We ran DFT-PBEsol on tetragonal PdIn₂ [P4/mmm] (remark: without LO-TO splitting) and found that its highest zone-center phonon frequency is 176 cm-1.
We ran PET-OMat-S (machine-learned potential) on orthorhombic VTi₃C₄ [Cmmm] (remark: without LO-TO splitting) and found that its highest zone-center phonon frequency is 732 cm-1.
We ran DFT-PBEsol on tetragonal BeCdSn₂Bi₄ [I-4] and found that its volume is 34 Å³/atom.
When tetragonal PbZnHg₂S₄ [I-42m] is calculated with DFT-r2SCAN, the density is 6.391 g/cm³, the mean distance to the nearest neighbour is 2.460 Å, the lattice constant a is 6.118 Å, the lattice constant c is 11.13 Å, the mean distance from Hg to its 4 nearest neighbours is 2.580 Å and the mean distance from Zn to its 4 nearest neighbours is 2.336 Å.
We ran MGGAC on monoclinic BaSiTe₃ [C2/m] and found that its mean electron effective mass is 0.74 m_e.
We ran MACE-MPA-0 (machine-learned potential) on Zr4RhIn [P4/mmm] and found that its bulk modulus is 125 GPa.
We ran DFT-HSE06 on rhombohedral K₂BaSnI₆ [R3] (uniaxial strain ε = -0.8% along [11-20]) and found that its lattice constant a is 8.724 Å, its lattice constant c is 22.68 Å, its density is 3.671 g/cm³, its mean distance to the nearest neighbour is 3.289 Å, its shortest distance from Ba to its first shell of neighbours is 3.424 Å and its longest distance from Ba to its first shell of neighbours is 3.473 Å.
We ran DFT-PBEsol on hexagonal LiHf₄InC₂ [P-6m2] and found that its elastic constant C33 is 134.3 GPa, its elastic constant C44 is 23.32 GPa, its Poisson's ratio (Hill average) is 0.254, its longitudinal speed of sound in a polycrystal is 3.959 km/s, its transverse speed of sound in a polycrystal is 2.274 km/s and its elastic Debye temperature is 289.6 K.
When triclinic BiS₂ [P-1] is calculated with PET-OMAD-S (machine-learned potential), the volume is 26 Å³/atom.
We ran DD-r2SCANH on CaMgTl2BrCl5 [P1] (at 3 GPa) and found that its calculated band gap is 5.5 eV.
We ran DFT-r2SCAN on trigonal CoCuIn₃ [P3m1] (under biaxial strain of +1% in the (11-20) plane) and found that its strain normal to the (11-20) plane is -0.843 %.
When rhombohedral CsAcTeSe [R3m] is calculated with r2SCAN+D3(BJ)-ATM, the lowest optical phonon at the zone centre (negative if imaginary) is 47.93 cm⁻¹, the mean electronic relative permittivity is 4.820, the long-wavelength refractive index (mean over directions) is 2.195 and the birefringence (extraordinary less ordinary index) is -0.176.